Calculated properties

According to r2SCAN, trigonal Cs$_2$Au$_3$Zn$_3$ (space group No. 156) has a heat of formation of -0.27 eV atom⁻¹.

According to r²SCAN+rVV10, Hg2CdSbF6 (space group P-31m) has a minimum principal-axis plasma energy ħω_p,min of 0.07 eV, a flat-surface absorptance averaged over the solar spectrum of 43 %, a negative of the ratio of the real to the imaginary part of the permittivity at 633 nm of 1.88 and a reflectance at 633 nm of 56 %.

According to r²SCAN+rVV10, monoclinic Cd$_2$As$_3$I (space group No. 15) has a heat of formation of -0.29 eV atom⁻¹.

According to r2SCAN, trigonal Li$_5$Zn$_4$ (space group No. 164) has a total magnetic moment per atom of 0.00 μB/atom.

At the r2SCAN level, monoclinic Sr$_2$CdO$_2$Cl$_2$ (space group No. 12) shows a total magnetic moment per atom of 0.00 μB/atom.

According to r²SCAN+rVV10, TiB2O5 (space group Pnna) has a volume of 14.9 Å³ per atom.

According to HSE06, tetragonal AgGaSiTe$_4$ (space group No. 82) has a computed E$_g$ of 0.88 eV.

According to HSE06 with spin-orbit coupling, RbBiO2 (space group Ima2) has a HSE06 valence-band-edge Rashba constant of 0.90 eV Å, an overall weight of one spin axis in the CB-edge spin texture with the HSE06 hybrid functional of 86 %, an offset of the smallest direct gap above the band gap from the HSE06 hybrid functional with spin-orbit interaction of 0.01 eV, a HSE06 overall share of valence-band-edge spins along a single axis of 72 % and a valley splitting at the valence band maximum (HSE06) of 0.000 meV.

At the r²SCAN+rVV10 level, monoclinic CsCa(N$_3$)Cl$_2$ (space group No. 10) shows a mass per unit volume of 2.64 g/cm^3, a formation energy with respect to competing phases of 92 meV atom⁻¹ and an E$_{coh}$ of 4.23 eV atom⁻¹.

According to r2SCAN, Si5O(PO4)6 (space group R-3) has a mass per unit volume of 2.79 g/cm^3, a formation energy with respect to competing phases of -10 meV atom⁻¹ and an E$_{coh}$ of 5.79 eV atom⁻¹.

According to PBEsol, LaIr2Si2 (space group I4/mmm) has a ρ(300 K) of 21.9 uOhm cm.

According to r²SCAN+rVV10, Cu2Au2Sn5 (space group R3m) has a mean absorption cross section per unit volume of a small sphere in water at wavelengths from 700 to 1350 nm of 2.1 μm² per μm³ and a mean absorption cross section per unit volume of a small sphere in water at wavelengths from 400 to 700 nm of 7.7 μm² per μm³.

At the Boltzmann equation in PET-MAD (on a structure that the potential relaxed and DFT didn't) level, tetragonal LaZnPO (space group No. 129) (temperature: 300) shows a Λ$_{50}$ at 300 K (phonon BTE, MLIP) of 27.5 nm.

At the r²SCAN+rVV10 level, cubic MgTe$_3$ (space group No. 229) shows a flat-surface absorptance averaged over the solar spectrum of 17 %, a negative of the ratio of the real to the imaginary part of the permittivity at 532 nm of 3.06, a reflectance at 532 nm of 80 % and a luminous transmittance in daylight (10 nm film) of 71 %.

At the r²SCAN+rVV10 level, orthorhombic KTlCl (space group No. 63) shows a mass per unit volume of 4.95 g/cm^3, an E$_{coh}$ of 2.96 eV atom⁻¹ and a density of states at the Fermi energy of 0.215 per eV per atom.

According to DD-r²SCANH, Li2CaSiO4 (space group I-42m) has a minimum direct energy gap less the fundamental gap with the dielectric-dependent hybrid DD-r²SCANH of 0.50 eV.

According to DD-r²SCANH with spin-orbit coupling, trigonal Mg$_7$HgTa$_4$O$_{18}$ (space group No. 143) has a minimum direct energy gap less the fundamental gap with the dielectric-dependent hybrid DD-r²SCANH of 0.15 eV.

According to HSE06, cubic Cs$_2$InAlF$_6$ (space group No. 225) has a computed E$_g$ of 5.43 eV.

According to PBEsol, tetragonal Sm$_2$SbN (space group No. 129) has a constant-volume pressure rise per kelvin at 300 K from DFT-PBEsol of 2.08 MPa/K.

At the r2SCAN level, orthorhombic LuNiGe$_2$Si (space group No. 65) shows a volume of 16.7 Å³ per atom.

According to Boltzmann equation in PET-MAD, on a structure that the potential relaxed and DFT didn't, orthorhombic BaPdS$_2$ (space group No. 63) (temperature: 300) has an average lattice thermal conductivity at 300 K from the Boltzmann transport equation with a machine-learned potential of 2.30 W/(m·K), a phonon thermal conductivity in the direction of highest conductivity at 300 K from Boltzmann transport calculations with an ML potential of 3.28 W/(m·K), a Boltzmann-transport lattice thermal conductivity κ$_l$ along the poorest-conducting direction at 300 K from a machine-learned force field of 1.66 W/(m·K), an anisotropy factor κ$_{lat}$(max)/κ$_{lat}$(min) at T = 300 K from the BTE with MLIP force constants of 1.98, an average isotopically pure lattice thermal conductivity at 300 K (BTE, machine-learning potential) of 2.33 W/(m·K) and an average phonon linewidth as a percentage of frequency at 300 K from a BTE calculation with a machine learning potential (MLP) of 2.4 %.

According to r2SCAN, triclinic Li$_2$AuPS$_4$ (space group No. 1) has a mass per unit volume of 3.78 g/cm^3 and an E$_{coh}$ of 3.44 eV atom⁻¹.

According to HSE06, trigonal Cs$_2$LaLuS$_4$ (space group No. 164) has a computed E$_g$ of 3.10 eV.

At the r²SCAN+rVV10 level, monoclinic BaSnS$_2$ (space group No. 14) shows a DOS effective mass of electrons m$_{de}$ of 2.39 m_e, an effective electron mass m$_n$* in the direction of lowest mass of 0.23 m_e, a largest principal value of the conduction-band effective mass tensor of 1.63 m_e, an energy of the next band above the CBM at the same k-point, relative to the CBM of 0.24 eV, a density of states effective mass of holes m$_{dh}$ of 1.66 m_e and an effective hole mass m$_h$* along the direction of smallest mass of 0.62 m_e.